Calculations on the surface reaction Ti(NH3)Br4_ads → TiBr4_ads + NH3_ads at the N/Ti-terminated (100) surface of TiN with harmonic transition-state theory on r2SCAN+rVV10//rev-vdW-DF2 (remark: the same calculation in rev-vdW-DF2 missed its lab check on barriers; a lower minimum than the products' lies just after the saddle; only an estimate, as no saddle converged) yield a lg(k_rev/s⁻¹) at 300 °C, site-normalised, unit coverages of 7.6.
With harmonic transition-state theory on optB88-vdW//rev-vdW-DF2, we obtain for the loss of one Cl atom from adsorbed BCl3 to the Mo(321) surface, leaving BCl2* and Cl*, at a boron precoverage of 23.4 atoms per nm² (1.11 nm² cell) (remark: the same calculation in rev-vdW-DF2 missed its lab check on clean surfaces' barriers; the surface itself rearranges; the layer rearranges into a lower form than its reference; the layer has a lower arrangement that the search missed; the saddle has no imaginary mode on a rigid slab; counts from the reactant's rearranged layer) a lg(k_rev/s⁻¹) at 300 °C, site-normalised, unit coverages of 7.2.
With PBEsol on HSE06 geometries, we obtain for the N-H pair (N_O–H_i) in hafnon (HfO4Si) (charge +1, spin 1/2, about C1 symmetry, nucleus: Hf with 7 O at 2.04 to 2.30 Å, 1 N at 2.23 Å and 1 H at 2.55 Å, 2.23 Å from the atom with the most spin) (remark: this charge is never the stable one; the isotropic part lacks core polarization) an isotropic hyperfine coupling constant of ¹⁷⁷Hf of -13.3 MHz and an axial part (A∥ − A_iso)/2 of the ¹⁷⁷Hf hyperfine tensor of -0.52 MHz.
Calculations on Ca-Hf co-doped wurtzite AlN with 12.5% Ca and 12.5% Hf on the cation sites (stress-free, one quasi-random Al36Ca6Hf6N48 cell, uniform polarization reversal through the layered hexagonal structure) with r2SCAN+rVV10 yield an average relative displacement of anions and cations on polarization reversal of 1.118 Å and an effective charge of an anion over its travel of -3.02 e.